First-principles data

| compound | space group | case | theory | result |
|---|---|---|---|---|
| Co-Ni-Cu compound Co₃NiCu₂ | P6̄m2 | (112̄0) slab, 3.7 Å thin film | PBEsol+DMFT | largest long-lived d-shell local moment in the paramagnetic state 1.604 μB; maximum short-time (τ = 0) d-shell moment 1.871 μB; quasiparticle mass renormalisation 5.355 |
| sodium calcium cobalt hydride (NaCaCoH₆) | F4̄3m | - | PBEsol+DMFT | largest long-lived d-shell local moment in the paramagnetic state 0.000 μB; maximum short-time (τ = 0) d-shell moment 1.161 μB |